DFT results

## mercury(II) telluride in P63/mmc
PBEsol results
remark: doubtful
mean Fermi velocity: 3.295 10⁵ m/s

## ordered Sn2.5Si1.5Pb in Imm2, (001) plane strained biaxially by +0.5%
r²SCAN results
calculated band gap: 0.00 eV

## Ni5GaP in P4/mmm
r²SCAN results
density: 8.310 g/cm³
mean distance to the nearest neighbour: 2.301 Å
lattice constant a: 3.576 Å
lattice constant c: 6.159 Å
mean distance from the Ni site to its first shell of neighbours: 2.399 Å

## Hf4Ga2GeC in P-3m1
HSE06 results
calculated band gap: 0.00 eV

## Ir6LiAl5 in Cmmm
r²SCAN+rVV10 results
density of states within about 0.4 eV of the Fermi level: 0.185 states/eV per atom

## Sn2BiAsSe2S3 in Cm
r²SCAN results
onset of strong absorption (10 per μm): 0.571 eV
reflectance at 589 nm: 45.00 %
refractive index at 589 nm: 3.610
refractive index at 193 nm: 1.208
extinction coefficient at 193 nm: 1.700

## CuBa2Fe2N3 in C2/c
MACE-MPA-0 (machine-learned potential) results
energy of formation: -0.41 eV per atom

## FePdS2 in P-6m2, uniaxial [0001] strain of -3%
LDA results
net moment: 0.00 μB per atom

## Ni3Si in Pm-3m, +1.2% shear strain between [110] and [001]
HSE06 results
density of states within about 0.2 eV of the Fermi level: 0.329 states/eV per atom
mean Fermi velocity: 1.933 10⁵ m/s
energy relative to the unstrained cell: 0.655 meV/atom
shear stress: 1.673 GPa

## Ti2Fe in I4/mmm, (110) plane strained biaxially by +1.5%
SCAN+rVV10 results
density of states within about 0.2 eV of the Fermi level: 1.104 states/eV per atom
mean Fermi velocity: 2.547 10⁵ m/s

## C12H4F4Br2O2 in P-1
HISS results
calculated band gap: 2.71 eV

## Cd4MnPd5 in P4/mmm, FM
PBEsol results
net moment: 0.43 μB per atom